Simulation summary

formula, system, functional, remark, result
surface decomposition of Mo(OH)Cl₄* to MoOCl₄* + H* on the Si termination of tetragonal-phase MoSi₂(112), -, optB88-vdW//rev-vdW-DF2, the same calculation in rev-vdW-DF2 missed its lab check, activation barrier from the adsorbed reactant 1.19 eV
CHNH* → CNH* + H* on Hf/N-terminated HfN(100), -, optB88-vdW//rev-vdW-DF2, the same calculation in rev-vdW-DF2 missed its lab check; the program warned about an electronic state, activation barrier from the adsorbed reactant 1.17 eV
the reaction Ta(CH3O)2N* → Ta(CH3O)2* + N* on N-terminated ε-TaN(10-11), -, rev-vdW-DF2, this method missed its lab check, activation barrier from the adsorbed reactant 1.46 eV
"Cl-transfer step from adsorbed SiCl₃CH₃ to the Cu(111) surface, SiCl₃CH₃* → SiCl₂CH₃* + Cl*", -, optB88-vdW//rev-vdW-DF2, the same calculation in rev-vdW-DF2 missed its lab check, activation barrier from the adsorbed reactant 0.90 eV; energy of the transition state relative to the gas-phase reactant 0.36 eV
ring-opening step cyclo[CCCHCHCH]* → CCHCHCHC* on Al/Ir-terminated IrAl(110), -, RPBE//rev-vdW-DF2, "the barrier may be too low, as DFT didn't follow the whole path", activation barrier from the adsorbed reactant 0.87 eV
the reaction Ir(EtCp)(cod)* → Ir(cyclo[C(CHCH3)CHCHCHCH])(cod)* + H* on Ir(111) precovered with 5.0 O per nm², "1.61 nm² cell, cod: 1,5-cyclooctadiene", rev-vdW-DF2, this method missed its lab check on clean surfaces' barriers, "activation barrier from the adsorbed reactant 0.95 eV; energy of the transition state less that on the clean surface, both relative to the gas 0.23 eV"
Ti(CH₃NCH₂)(a) → Ti(a) + CH₃NCH₂(a) on the Al₃Ti(110) surface terminated by Al, -, optB88-vdW//rev-vdW-DF2, the same calculation in rev-vdW-DF2 missed its lab check, activation barrier from the adsorbed reactant 1.36 eV
reaction TiCpCl3* → TiCl3* + (Cp)* on Si-terminated C54-TiSi2(111) precovered with 8.8 Cl per nm², A = 1.36 nm², rev-vdW-DF2, "this method missed its lab check on clean surfaces' barriers; the surface itself rearranges; the layer rearranges into a lower form than its reference; counts from the reactant's rearranged layer; the top may be too high, as its layer is in a higher form than the reactant's; the search may have missed a lower arrangement of the layer; may include a further rebuilding of the surface; a lower path may have been missed; only an estimate, as no saddle converged", activation barrier from the adsorbed reactant 3.83 eV
scission of surface-bound CCHCHC(O)CHC into surface-bound CHCHC and CCHCO on Ru(101̄5), -, RPBE//rev-vdW-DF2, -, activation barrier from the adsorbed reactant 0.35 eV
Ti(NH₂)(HI)I₂* → Ti(NH₂)I₂* + HI* on N/Ti-terminated TiN(100), -, RPBE//rev-vdW-DF2, a bond is so stretched that an adsorbate may be little more than its pieces; the path may not begin at the reactant's pose, activation barrier from the adsorbed reactant 0.16 eV
dissociation step cyclo[C(CH₂CH₃)(SiI₂)CHCHCHCH]_ads → CpEt_ads + SiI₂_ads on the NiSi₂(111) slab terminated by Si, -, optB88-vdW//rev-vdW-DF2, the same calculation in rev-vdW-DF2 missed its lab check; a reactant or product has no intact minimum, activation barrier from the adsorbed reactant 0.83 eV
surface decomposition of CHNH* to HCN* + H* on the Si termination of tetragonal-phase WSi₂(112), -, r²SCAN+rVV10//rev-vdW-DF2, the same calculation in rev-vdW-DF2 missed its lab check, activation barrier from the adsorbed reactant 1.13 eV